{"compound": "orthorhombic Ca-Mg-Cu-Ga compound Ca2MgCu4Ga3", "space_group": "C222, orthorhombic", "system": "Li_Cu center (site 2 of 3), 1 in every 12 substituted", "method": "PET-MAD-S 1.6 (machine-learned potential)", "substitution energy [eV]": 0.06}
{"compound": "HfTeSe4", "system": "Br substituting for Se (next to 2 Hf and 1 Te) in a sheet, 1 in 24", "method": "optPBE-vdW", "remark": "doubtful: it includes the strain energy of another functional's geometry", "substitution energy [eV]": -0.18}
{"compound": "GaAl2P2Sb", "space_group": "I-4m2", "system": "Hg substituting for Ga, 1 in 5", "method": "SevenNet-l3i5 (machine-learned potential)", "substitution energy [eV]": 1.05}
{"compound": "monoclinic Hf3TiS8 (hafnium titanium sulfide)", "space_group": "P2, monoclinic", "system": "Sn_Hf center (site 2 of 3), 1 in every 6 substituted", "method": "PET-OMat-S (machine-learned potential)", "substitution energy [eV]": 3.81}
{"compound": "La2Pt3Zn2", "space_group": "P21/m", "system": "Li substituting for Zn, 1 in 8", "method": "PET-OMAD-S (machine-learned potential)", "substitution energy [eV]": 0.15}
{"compound": "hexagonal HfWRuC (hafnium tungsten ruthenium carbide)", "space_group": "P-6m2, hexagonal", "system": "Mo_W center, 1 in every 8 substituted", "method": "SevenNet-l3i5 (machine-learned potential)", "substitution energy [eV]": -0.26}
{"compound": "gamma-Nb4N3", "space_group": "I4/mmm", "system": "Na substituting for Nb (5-fold site), 1 in 20", "method": "SevenNet-0 (machine-learned potential)", "substitution energy [eV]": 1.35}
{"compound": "CoV", "space_group": "Pm-3m", "system": "Al substituting for Co, 1 in 16", "method": "PET-OMat-S (machine-learned potential)", "substitution energy [eV]": 0.23}
{"compound": "pyrite-type PbO2", "space_group": "Pa-3", "system": "Se substituting for Pb, 1 in 8", "method": "SCAN", "substitution energy [eV]": 1.65}
{"compound": "M-YTaO4", "space_group": "C2/c, monoclinic", "system": "Ce_Y center, 1 in every 4 substituted", "method": "DFT (PBEsol)", "remark": "doubtful", "substitution energy [eV]": 1.09}
{"compound": "Ba2PdO2F2", "space_group": "I4/mmm", "system": "K substituting for Ba, 1 in 10", "method": "BLYP", "remark": "doubtful: it includes the strain energy of another functional's geometry", "substitution energy [eV]": 3.52}
{"compound": "CuNb2Se6", "system": "S substituting for Se (site 2 of 3) in a sheet, 1 in 18", "method": "r2SCAN meta-GGA", "substitution energy [eV]": -0.27}